Computed values

## a-HfO2 with a surface OH coverage of 6.7 per nm², reaction OH* + FC6H4NH2 → C6H5FN* + H2O, 1.19 nm² supercell
optB88-vdW//r2SCAN+rVV10 results
remark: r2SCAN+rVV10 missed its lab check on barriers; a lower path may exist; one patch of a glass that a learned potential made
energy barrier with respect to the adsorbed state: 1.05 eV
ΔE‡ relative to the separated reactants: -0.38 eV

## Mo(110) clean surface, reaction NMe2* + H* → HNMe2 (ligand's removal by adsorbed hydrogen; following HNMe2 → NMe2* + H*), 1.12 nm² surface cell
r2SCAN+rVV10 results
remark: not checked against measurements
activation energy barrier (Ea): 1.71 eV
backward barrier from the adsorbed products: 0.85 eV
effective energy barrier including the desorption step (largest climb from any state to any later state): 2.31 eV

## unmodified α-Al2O3(0001) surface, etch step *AlF + HF(g) → *AlF-F + H (on 1 O) (HF splitting its H-F bond; once the site has reacted with 1 HF), 1.37 nm² surface cell
rev-vdW-DF2//r2SCAN+rVV10 results
remark: not checked against measurements; a barrierless path may exist
reaction barrier with respect to the adsorbed reactant: 0.57 eV
saddle-point energy relative to the separated reactants: -0.09 eV
reverse barrier: 0.19 eV

## otherwise H-covered Si(110), reaction SnH4(g) → SnH3* + H* (dissociative adsorption) at two top atoms that surface each other across a trough (bare Si and bare Si), 1.25 nm² cell
r2SCAN+rVV10 results
remark: this method missed its lab check on barriers; no saddle was found
activation energy relative to the initial point of the path: 0.00 eV

## Ru(0001) clean surface, reaction Ta(NMe2)5 → Ta(NMe2)4* + NMe2* (dissociative adsorption), 1.01 nm² surface cell
rev-vdW-DF2//r2SCAN+rVV10 results
remark: r2SCAN+rVV10 missed its lab check on barriers; crowded by its periodic images
activation energy with respect to the adsorbed reactant: 0.37 eV
ΔETS with reactants at infinite separation as reference: -1.27 eV
maximum uphill energy along the reaction pathway, from any state to any later one: 0.37 eV

## clean β-Si3N4(0001) surface, etch step CH3F(g) → CH3 (on 1 N) + F (on 1 Si) (CH3F breaking its C-F bond), 1.50 nm² surface cell
RPBE//r2SCAN+rVV10 results
remark: not checked against measurements; a lower path may exist; the surface is metastable, as it has a lower form
reaction barrier measured from the adsorbed initial state: 0.68 eV
saddle-point energy relative to the separated-reactant asymptote: 0.26 eV
reverse barrier: 3.72 eV

## dried a-SiO2 with strained, exposed Si sites and 1.4 free OH/nm², reaction O-H* + Ge2H6 → O-GeH3* + GeH4, 1.45 nm² supercell
HSE06-D3(BJ)//r2SCAN+rVV10 results
remark: r2SCAN+rVV10 missed its lab check on barriers; one patch of a glass that a learned potential made; the slab has a lower form
energy barrier with respect to the adsorbed state: 2.22 eV
ΔE‡ relative to the separated reactants: 1.54 eV

## Ge(110) whose top-layer Ge atoms each carry one H, etch step (*Ge)GeF3 + HF(g) + NH3(g) → *GeH + GeF4(g) + NH3(g) (HF breaking the last Ge-Ge back bond, with NH3 as the proton's relay; once the site has reacted with 2 HF), 1.36 nm² surface cell
ωB97M-V//r2SCAN+rVV10 results
remark: r2SCAN+rVV10 missed its lab check on barriers; a higher saddle may lie on the way; a lower path may exist; the saddle covers only a later part of the step
reaction barrier with respect to the adsorbed reactant: 0.92 eV
saddle-point energy relative to the separated reactants: -0.03 eV

## hydroxylated monoclinic ZrO2(-111), with 4.5 bridging OH per nm², reaction O-H* + InMe3 → O-InMe2* + CH4 (first ligand exchange), 1.33 nm² supercell
rev-vdW-DF2//r2SCAN+rVV10 results
remark: r2SCAN+rVV10 missed its lab check on barriers
ΔE‡ relative to the adsorbed reactants: 0.65 eV
saddle-point energy relative to the reactant asymptote: -0.42 eV
backward activation energy from the adsorbed product complex: 1.73 eV
overall Ea (max. rise from any state to a later state, incl. desorption): 0.65 eV

## clean GaN (10-10), reaction Al(CH3)3(g) → Al(CH3)2* + CH3* (dissociative adsorption; Al(CH3)2 goes to the N atom and CH3 to the Ga atom) at two bonded surface atoms (bare Ga and bare N), 1.32 nm² surface cell
r2SCAN+rVV10 results
remark: this method missed its lab check on barriers; no saddle was found
activation energy relative to the initial point of the path: 0.00 eV

## otherwise hydrogen-covered GaN (0001) face with a single In atom incorporated at the closest equivalent outermost-layer site not directly bonded to the reaction center, reaction NH2* + H* → NH3(g) (recombinative desorption) at two neighbouring top atoms (Ga-NH2 and Ga-H), 0.75 ML H coverage, 1.05 nm² surface cell
ωB97M-V//r2SCAN+rVV10 results
remark: r2SCAN+rVV10 missed its lab check on barriers
activation energy barrier (Ea): 1.63 eV
backward barrier from the adsorbed products: 0.63 eV
effective energy barrier including the desorption step (largest climb from any state to any later state): 2.84 eV

## 4H-SiC(000-1) with bilayer-height steps and H termination away from the reaction site, reaction NH3(g) → NH2* + H* (dissociative adsorption) at two neighbouring atoms of a step's edge (bare Si and bare Si), 2.62 nm² surface cell
rev-vdW-DF2//r2SCAN+rVV10 results
remark: r2SCAN+rVV10 missed its lab check on barriers; a spin crossing wasn't calculated
activation energy with respect to the adsorbed reactant: 0.02 eV
reverse barrier: 2.16 eV

## hydroxylated anatase-phase TiO2 (001), terminal OH site density 4.7 per nm², reaction O-H* + AlMe3 → O-AlMe2* + CH4 (first ligand exchange), 1.28 nm² surface cell
HSE06-D3(BJ)//r2SCAN+rVV10 results
remark: r2SCAN+rVV10 missed its lab check on barriers
activation energy with respect to the adsorbed reactant: 0.42 eV
ΔETS with reactants at infinite separation as reference: -1.06 eV

## clean Ir(111) surface, reaction Ru(tmm)(CO)3 → C7H5O3Ru* + H* (by C-H scission; Ru(tmm)(CO)3 = tricarbonyl(trimethylenemethane)ruthenium), 1.02 nm² supercell
r2SCAN+rVV10 results
remark: this method missed its lab check on barriers; the adsorbed molecule has a nearly broken bond
energy barrier with respect to the adsorbed state: 0.63 eV

## otherwise clean Si(001)-2×1 with rebonded SB steps, reaction CH3* + H* → CH4(g) (recombinative desorption) at the two atoms of the upper terrace's last dimer (Si-CH3 and Ge-H), 4.73 nm² cell
rev-vdW-DF2//r2SCAN+rVV10 results
remark: r2SCAN+rVV10 missed its lab check on barriers; a structure isn't fully relaxed; the steps were kept buckled, though a level form with spins is lower in some methods
activation energy barrier (Ea): 2.27 eV

## TiN(111), with a full layer of O in the places of the next N, and H on one O in three, carrying the product of O-H* + RuCp2 → O-Ru(C5H5)* + CpH, reaction Ru(C5H5)* + H2 → RuH* + CpH, 0.93 nm² supercell
rev-vdW-DF2//r2SCAN+rVV10 results
remark: not checked against measurements; a higher saddle may lie on the way; an unconfirmed saddle; its electronic state is in doubt; the saddle covers only an earlier part of the step
energy barrier with respect to the adsorbed state: 2.00 eV
ΔE‡ relative to the separated reactants: 1.89 eV